Within r2SCAN+rVV10 with HSE06 band edges, ZnGa2O4(100) on a tetragonal BaTiO3(110) substrate, fit 3 is found to have a valence offset (film less substrate) of -0.462 eV and a conduction offset (film less substrate) of 0.672 eV. Within r2SCAN+rVV10 with HSE06 band edges, SrAl4O7(110) on a WSe2(0001) substrate is found to have a valence offset (film less substrate) of -1.45 eV and a conduction offset (film less substrate) of 2.73 eV. Cu2CdSnTe4(101) on a Bi2Te2Se(0001) substrate was studied in r2SCAN+rVV10 with HSE06 band edges, where its valence offset (film less substrate) equals 0.403 eV and its conduction offset (film less substrate) equals 0.618 eV. Within r2SCAN+rVV10 with HSE06 band edges, La2O2Se(0001) on a TbN(100) substrate (remark: 4f levels left out) is found to have a valence offset (film less substrate) of -1.11 eV and a conduction offset (film less substrate) of 1.42 eV. SrO(100) on an AlN(10-10) substrate, fit 2 was studied in r2SCAN+rVV10 with HSE06 band edges, where its valence offset (film less substrate) equals -0.708 eV and its conduction offset (film less substrate) equals -1.58 eV. ZnSnAs2(110) on a BiSe2(100) substrate was studied in r2SCAN+rVV10 with HSE06 band edges, where its valence offset (film less substrate) equals 0.166 eV and its conduction offset (film less substrate) equals -0.135 eV. Fm-3m BaO(100) on R-3m NaYS2(10-14) was studied in r2SCAN+rVV10 with HSE06 band edges, where its valence offset (film less substrate) equals -1.25 eV and its conduction offset (film less substrate) equals -1.20 eV. BaS(100) on a ZnF2(100) substrate, fit 3 was studied in r2SCAN+rVV10 with HSE06 band edges, where its valence offset (film less substrate) equals 2.49 eV and its conduction offset (film less substrate) equals -0.593 eV. Within r2SCAN+rVV10 with HSE06 band edges, CuCl(110) on an AlN(11-20) substrate is found to have a valence offset (film less substrate) of 1.68 eV and a conduction offset (film less substrate) of -1.60 eV. NaH(100) on a Ge(110) substrate, fit 2 was studied in r2SCAN+rVV10 with HSE06 band edges, where its valence offset (film less substrate) equals -1.95 eV and its conduction offset (film less substrate) equals 2.27 eV. monoclinic HfO2(10-1) on a CaSb2O6(10-11) substrate was studied in r2SCAN+rVV10 with HSE06 band edges, where its valence offset (film less substrate) equals 1.90 eV and its conduction offset (film less substrate) equals 2.77 eV. KI(100) on an AgTaF6(001) substrate was studied in r2SCAN+rVV10 with HSE06 band edges, where its valence offset (film less substrate) equals 1.94 eV and its conduction offset (film less substrate) equals 1.45 eV. Zr3GeO8(001) on a BaSe(100) substrate, fit 2 was studied in r2SCAN+rVV10 with HSE06 band edges, where its valence offset (film less substrate) equals -2.98 eV and its conduction offset (film less substrate) equals 0.0682 eV. Within r2SCAN+rVV10 with HSE06 band edges, Immm Rb2PtS2(011) on F-43m BeSe(111)A, fit 3 is found to have a valence offset (film less substrate) of -0.733 eV and a conduction offset (film less substrate) of -1.66 eV. Within r2SCAN+rVV10 with HSE06 band edges, hexagonal MoTe2(0001) on a CaSc2O4(100) substrate is found to have a valence offset (film less substrate) of 0.592 eV and a conduction offset (film less substrate) of -3.40 eV. Within r2SCAN+rVV10 with HSE06 band edges, Ba2ZrO4(001) on an InN(11-20) substrate is found to have a valence offset (film less substrate) of -1.94 eV and a conduction offset (film less substrate) of 1.99 eV. Within r2SCAN+rVV10 with HSE06 band edges, Pm-3m Ca3SnO(100) on Pm-3m BaSnO3(100) is found to have a valence offset (film less substrate) of 4.49 eV and a conduction offset (film less substrate) of 2.15 eV. CsBr(110) on an InAs(110) substrate, fit 2 was studied in r2SCAN+rVV10 with HSE06 band edges, where its valence offset (film less substrate) equals -2.29 eV and its conduction offset (film less substrate) equals 2.99 eV. Within r2SCAN+rVV10 with HSE06 band edges, tetragonal BaTiO3(100) on a MgS(100) substrate is found to have a valence offset (film less substrate) of -1.59 eV and a conduction offset (film less substrate) of -2.14 eV. HfSe2(0001) on a Te3SeO8(001) substrate was studied in r2SCAN+rVV10 with HSE06 band edges, where its valence offset (film less substrate) equals 1.18 eV and its conduction offset (film less substrate) equals -1.74 eV. ScTaO4(110) on a ZnTiO3(10-14) substrate was studied in r2SCAN+rVV10 with HSE06 band edges, where its valence offset (film less substrate) equals 0.416 eV and its conduction offset (film less substrate) equals 1.45 eV. Within r2SCAN+rVV10 with HSE06 band edges, MgF2(100) on a Si(110) substrate, fit 2 is found to have a valence offset (film less substrate) of -6.71 eV and a conduction offset (film less substrate) of 1.80 eV. Within r2SCAN+rVV10 with HSE06 band edges, SrSnO3(101) on a Ge(100) substrate, fit 3 is found to have a valence offset (film less substrate) of -3.00 eV and a conduction offset (film less substrate) of -0.101 eV. I4/mmm Bi2O2Se(103) on Fd-3m Ge(110) was studied in r2SCAN+rVV10 with HSE06 band edges, where its valence offset (film less substrate) equals -1.43 eV and its conduction offset (film less substrate) equals -1.16 eV.